According to HSEsol, Ba3V2O8 (R-3m) (remark: the highest polar mode's) has a zone-centre transverse optical phonon frequency of 912 cm-1.